Within r2SCAN+D4, orthorhombic TiSe$_5$ (space group Cmcm) is found to have a barrier height for layer gliding of 2.82 meV/Å² and an energy barrier for interlayer sliding at the more resistant gap if two exist of 2.82 meV/Å².